Calculated properties

At the r2SCAN+rVV10 level, the reaction N-H* + Mo(NtBu)2(NMe2)2 → N-Mo(NtBu)(NHtBu)(NMe2)2* (Mo(NtBu)2(NMe2)2 = bis(tert-butylimido)bis(dimethylamido)molybdenum) on NH2/NH-terminated amorphous Si3N4 (4.3 NH2/nm², 4.3 NH/nm²) (surface cell area 2.33 nm²) (remark: not checked against measurements; its edge-sharing tetrahedra may be unusually reactive; one patch of a glass that a learned potential made; the slab has a lower form) shows a reaction energy (from the separated reactants to the adsorbed products) of -0.72 eV.

At the rev-vdW-DF2 with HSE06 band edges level, Zn in an interstitial position in Al1 As1 (using elemental reference phases for the atomic chemical potentials) (remark: a lower state may be missing; not checked against measurements) shows a formation energy with Fermi level in mid gap of 2.16 eV and a most stable charge with Fermi level in mid gap of 2 e.

At the PBE0-D3(BJ)//ωB97X-D3(BJ) level, the dissociation of gaseous Hf(OH)2 into Hf(OH) and OH (remark: not checked against measurements) shows a bond dissociation energy at 0 K of 5.46 eV.

According to transition-state theory on RPBE//r2SCAN+rVV10, the reaction O-H* + NbF5 → O-NbF4* + HF (first ligand exchange) on (101) surface of α-cristobalite SiO2 with 4.9 Q³ silanols per nm² (cell area 1.63 nm²) (remark: r2SCAN+rVV10 missed its lab check on barriers; the products lie above the transition state) has a log10 of the rate constant of crossing the barrier in s⁻¹ (from the adsorbed state, 400 °C) of 6.0.

According to LAK on r2SCAN geometries, a Ga atom (bonded to 5 O; to 4 O without the defect; 2.54 Å from the defect) at interstitial H (charge -1; as a hydroxyl; nearest metals Ga at 2.5 Å, In at 2.7 Å, Ga at 2.8 Å, In at 3.1 Å and Ga at 3.3 Å) in amorphous In-Ga mixed oxide with a molar In-to-Ga ratio of 1:1 (remark: such values missed their lab check; a learned potential made the glass; it may ionize in a larger cell; metals trap two of the electrons, and in HSE06 such forms are almost never as stable as charge +1; includes a lasting rearrangement of the glass) has a quadrupole coupling C_Q of ⁷¹Ga of -16.6 MHz.

At the HSE06-D3(BJ)//r2SCAN+rVV10 with a CCSD(T) cluster correction level, the reaction Ga(CH3)3(g) + H* → Ga(CH3)2* + CH4(g) (exchange with a surface group; the two bonds swap partners) at a surface Si atom on H/Si(001)-(2×1) surface (cell area 2.36 nm²) (remark: not checked against measurements) shows an adsorption energy before reaction (negative if bound) of -0.51 eV, a reaction energy (from the separated reactants to the separated products) of -0.96 eV, a reaction energy (from the separated reactants to the adsorbed products, before desorption) of -1.14 eV and a desorption energy of the gaseous product of 0.18 eV.

At the PBEsol ΔSCF on r2SCAN+rVV10 geometries level, a surface Cu atom (bonded to 9 Cu, and to Al of the adsorbate; level with the adsorbate-free surface's top heavy atom) beside reacted AlH3(NMe3) (split into C3H11AlN (on Cu) and H (on Cu)) on Cu(111) (clean surface) (areal coverage of 1.14 per square nanometer) (remark: its lab check passed, but had no case like this; other products may be lower) shows a core-level Cu 2p3/2 binding energy (from the Fermi level, calibrated to one measured line) of 932.82 eV and a core-level Cu 2p3/2 binding-energy shift (relative to the substrate's own line) of 0.01 eV.

At the LAK on r2SCAN geometries level, a Ga atom (bonded to 4 O; 3.42 Å from the defect) at an O vacancy holding two H (charge +2; as one H on metal and a hydroxyl; the missing O was bonded to 2 Ga and 2 Zn; nearest metals Ga at 1.8 Å, Ga at 1.9 Å, Zn at 2.6 Å, Zn at 3.4 Å and Zn at 3.6 Å) in low-density a-InGaZnO4 (ρ = 5.24 g/cm³) (remark: such values missed their lab check; a learned potential made the glass; includes a lasting rearrangement of the glass) shows a quadrupole coupling C_Q of ⁷¹Ga of -11.3 MHz.

At the B3LYP-D4/C-PCM level, the aqueous cleavage of the Si-O bond of Si(CH3)3-OH (a cluster model of a low-k organosilicate) by H3PO4 (3 further explicit waters, etchant at 1 mol/L, direct path with no adduct) (remark: this method missed its lab check; a structure keeps a stray imaginary mode) shows a Gibbs energy rise at 25 °C (between the two points that set ωB97M-V's barrier) of 92.3 kJ/mol.

According to ωB97M-V/C-PCM//B3LYP-D4 with no outer waters, the aqueous equilibrium [TiF6]²⁻ + F⁻ ⇌ [TiF7]³⁻ (remark: the same calculation in ωB97M-V/SMD missed its lab check) has a log10 of the binding constant at 25 °C of -19.1.

According to r2SCAN meta-GGA, the 12 Zn atoms in amorphous multicomponent oxide with In, Ga and Zn cations in a mole ratio of 3:2:1 (sample 2, generated by quenching, no defect introduced) (remark: not checked against measurements; a learned potential made the glass) has a standard deviation over atoms of the initial-state Zn 1s shift of 0.39 eV, a lowest initial-state Zn 1s binding-energy shift (relative to their mean) of -0.73 eV and a highest initial-state Zn 1s binding-energy shift (relative to their mean) of 0.52 eV.

At the r2SCAN meta-GGA level, F in an interstitial position in Ir [Fm-3m, #225] (remark: not checked against measurements; may not be converged with the cell's size) shows a formation energy relative to that of F's most stable site of 2.40 eV.

According to r2SCAN+rVV10, the reaction Zr* + 4 F* + SiCl4(g) → Zr vacancy + ZrF3Cl(g) + SiFCl3(g) at a top Zr atom (originally bonded to already come out onto the surface, 6.4 Å from its site, and has 6 F) on fluorinated monoclinic ZrO2(-111), with 18.0 F per nm² (in a rebuilt form of the surface, 1.33 nm² cell) (remark: this method missed its lab check on which materials etch; the surface has many rebuilt forms, and lower ones may exist; the surface is metastable, as it has a lower form) has an overall reaction energy per atom removed of 2.18 eV.

At the r2SCAN+rVV10 with PBEsol's Born charges and ε∞ level, rutile TiO2 with 1 Zr for Ti in 8 formula units ((101) film clamped to the lattice of SnO2, space group P1, the ideal rutile cell's axes, single domain at 0 K and fixed strain) (remark: this method missed its lab check; for one orientation of the dopants; the cell is polar, so this may be a frozen ferroelectric's response; undoped rutile TiO2 comes out much too soft) shows a permittivity between fields of ±1 MV/cm (normal to the film) of 142, a polarization induced by 1 MV/cm (normal to the film, in the stiffer sense) of 12.40 μC/cm² and an energy density stored at 1 MV/cm (normal to the film, in the stiffer sense) of 6.10 J/cm³.

According to DD-PBE0 on HSE06 geometries, Al on Ga's site next to interstitial O in β-Ga2O3 [C2/m] (charge -1, spin 1/2, on the Ga site with 6 O at a mean 2.00 Å, about C1 symmetry, nucleus: Ga with 6 O at 1.93 to 2.15 Å, 2.54 Å from the atom with the most spin) (remark: this charge is never the stable one; the isotropic part lacks core polarization) has an isotropic ⁶⁹Ga hyperfine coupling a of -31.0 MHz and an axial ⁶⁹Ga hyperfine coupling b (A∥ = a + 2b) of -0.85 MHz.

At the ωB97M-V/SMD//B3LYP-D4 level, the cleavage of the Si–C bond in Si(CH2SiH3)2F-CH2SiH3 (model cluster for SiC or SiCO) by aqueous F⁻ (plus 3 explicit H2O, etchant conc. 1 M, proceeding associatively) (remark: this method missed its lab check) shows a Gibbs energy barrier at 25 °C (largest rise from the reactants or any minimum reached first) of 157.8 kJ/mol, a log10 of the Eyring rate per bond in s⁻¹ (25 °C, 1 mol/L of etchant) of -14.8 and a log10 of the second-order Eyring rate constant per bond in L mol⁻¹ s⁻¹ (25 °C, dilute limit) of -14.8.

According to PBE0-D3(BJ)//ωB97X-D3(BJ), the gas-phase dissociation IrF2(NH2) → IrF2 + NH2 (remark: not checked against measurements) has a bond dissociation energy at 0 K of 2.64 eV.

At the PBEsol + Boltzmann transport with a constant relaxation time level, Al1 Ge1 Y1 [Cmcm, #63] (r2SCAN cell and atomic positions, with b > c > a) (remark: the same calculation in r2SCAN missed its lab check on Hall coefficients for a constant mean free path; a component's sign depends on the scattering that is assumed; so anisotropic that a polycrystal's value can lie far from the mean) shows an ordinary weak-field Hall coefficient at 295 K (negative if electron-like) (field along a) of -1.47 ×10⁻¹⁰ m³/C, an ordinary weak-field Hall coefficient at 295 K (negative if electron-like) (field along b) of -3.89 ×10⁻¹⁰ m³/C, an ordinary weak-field Hall coefficient at 295 K (negative if electron-like) (field along c) of 7.79 ×10⁻¹⁰ m³/C and an ordinary weak-field Hall coefficient at 295 K (negative if electron-like) (averaged over directions) of 0.811 ×10⁻¹⁰ m³/C.

At the rev-vdW-DF2 level, the reaction SiH2CH3* → SiHCH3* + H* on Co/Si-terminated CoSi2(110) (remark: not checked against measurements) shows a reaction energy (each species adsorbed separately) of 0.00 eV.

According to rev-vdW-DF2, NH3 adsorbed on Ru(0001) precovered with 1.3 chd per nm² (1.59 nm² cell, chd: 1,3-cyclohexadiene) (remark: this method missed its lab check on clean surfaces; the search may have missed a lower arrangement of the layer; the clean surface's cell may differ in width) has a change in adsorption energy from the clean surface (positive if weaker) of 0.19 eV.

At the r2SCAN + Landauer transport level, the Σ13 (510)[001] symmetric tilt grain boundary in C11b MoSi2 (remark: this method missed its lab check on pure metals' clean boundaries; sensitive to the cell, as the crystal has few channels; may not be converged) shows a specific resistance of 9.71 fΩ m², a mean electron reflection probability of 51.6 % and a Landauer conductance per area of 0.05316 ×10¹⁵ S/m².

At the PBE0-D3(BJ)//ωB97X-D3(BJ) level, gaseous FeH2(CO)2⁻ (doublet, anion of: dicarbonyldihydridoiron) shows an electronic energy of the quartet relative to the doublet of 0.40 eV.

At the HSE06 hybrid DFT level, the H2O/2OH defect from one additional water molecule in amorphous In-Ga-Zn-O (cation composition 5:1:3) (mean of void-adjacent sites) (remark: a learned potential made the glass; not checked against measurements, and a related check on crystals missed) shows an energy as two hydroxyls less that as the whole molecule of -0.90 eV.

At the r2SCAN+rVV10//rev-vdW-DF2 level, CH3C(CH2)(CH3)N adsorbed on Mo(321) (remark: the same calculation in rev-vdW-DF2 missed its lab check) shows a formation energy (against CH4(g), NH3(g) and H2(g)) of 1.11 eV.